DFT results

alpha-manganese monotelluride | r²SCAN | maximum on-site magnetic moment: 4.38 μB | magnetic polarization J: 0.00 T | energy by which FM order is favored over the best competing order: -151.1 meV per magnetic atom; vs observed: ordered moment 5 μB (NiAs type, for Mn)
URu2Si2 (uranium ruthenium silicide) in I4/mmm, #139 | r²SCAN | maximum on-site magnetic moment: 2.26 μB | magnetic polarization J: 0.33 T | magnitude of the spin polarization at the Fermi level: 3 % | energy by which FM order is favored over the best competing order: 0.0 meV per magnetic atom; vs observed: ordered moment 0.03 μB (for U, approximate saturation moment)
KLiSi2O5 in P21, #4, gap: HSE06, wavelength: 589, thickness: 500 | r2SCAN with independent particles and HSE06's gap | electronic contribution to the relative permittivity at the independent-particle level: 2.34
PaOsB4 (protactinium osmium boride) in Cmmm, #65 | r²SCAN | average volume per atom: 10 A^3/atom
Sr3Mg3W2O12 (strontium magnesium tungsten oxide) in Ia-3d, #230 | r²SCAN | average volume per atom: 13 A^3/atom
CaTiF5 (calcium titanium fluoride) in C2/c, #15 | r²SCAN | density: 2.91 g cm⁻³ | energy relative to the most stable decomposition products: 2 meV atom⁻¹ | cohesive energy (E_coh): 5.50 eV per atom
K2MoF6 (potassium molybdenum fluoride) in C2/m, #12 | r2SCAN+U | average volume per atom: 19 A^3/atom
Cs2KPdAu in P63/mmc | PBE | density: 4.72 g cm⁻³ | energy relative to the most stable decomposition products: 67 meV atom⁻¹ | cohesive energy (E_coh): 1.87 eV per atom
Nowotny phase Mo5Si3C | r²SCAN | density: 8.01 g cm⁻³ | energy relative to the most stable decomposition products: 41 meV atom⁻¹ | cohesive energy (E_coh): 5.85 eV per atom | electronic DOS g(E_F): 0.46 per eV per atom
WIrAl2 intermetallic in P4/nmm, #129 | r²SCAN | magnetic moment: 0.0 Bohr magnetons per atom
Li3Mn2In3O8 (lithium manganese indium oxide) in C222, #21 | r2SCAN+U | maximum on-site magnetic moment: 4.25 μB | magnetic polarization J: 0.00 T | energy by which FM order is favored over the best competing order: -29 meV per magnetic atom
Pd4O3Cl2 in I-4m2, #119 | r2SCAN+rVV10 | average volume per atom: 15 A^3/atom